Within r2SCAN+U, KUCl4 (space group No. 15) is found to have an effective hole mass along the crystallographic c axis of 0.16 m_e, a mh* normal to the bc plane of 13 m_e and an effective mass of holes in the b direction of 36 m_e.